Simulation summary

Crystal; Symmetry; System; Functional; Remark; Magnetic moment [μB/atom]
MnAl; P4/mmm, #123; -; DFT-HSE06; -; 1.7
Mn4CuS8; F-43m, #216; (001) surface, 9.2 Å thick film; DFT-HSE06; not the ground state; 1.0
CoCu8; I4/mmm, #139; -; DFT-HSE06; -; 0.2
EuHCl; P4/nmm, #129; -; B3PW91; -; 2.3
VPdAu; I4mm; (110) surface, 13.6 Å film; r²SCAN+D3(BJ); -; 0.8
Co2NiGa3; P-3m1, #164; (10-10) surface, 7.0 Å thick film; DFT-PBEsol; -; 0.0
Cu2MoCl6; R3, #146; 2D sheet, 2L; MS0; -; 0.2
MoSn2O6; P42/mnm; -; DFT-HSE06; -; 0.2
VCrFe2; F-43m; (110) surface, 4.0 Å film; SOGGA; -; 0.6
Ru4Co; -; (0001)-oriented film, approximately 11 Å thick, {111} in cubic notation, with iron replacing the outermost ruthenium; DFT-PBEsol; doubtful; 1.2
Mn2CrGeN; I4/mcm, #140; (100) surface, 5.2 Å thick film; DFT-PBEsol; -; 1.0
NbNi8; -; (100) film, about 11 Å thick ({110} on the underlying cubic axes), with Pd for the outermost Ni; DFT (LDA); doubtful: the smearing may have much effect on the result; 0.0
Ni2PtF8; C2/m, #12; (001) surface, 4.2 Å thick film; r²SCAN+rVV10; not the ground state; 0.4
VFe2Zn3; P4/mmm, #123; -; DFT-HSE06; -; 1.1
LaFe2AlO6; Imm2; (100) surface, 11.1 Å film; DFT-PBEsol; -; 0.6
Ti6MnP2; P-62m, #189; (10-10) surface, 17.6 Å thick film; DFT-r2SCAN; doubtful; 0.2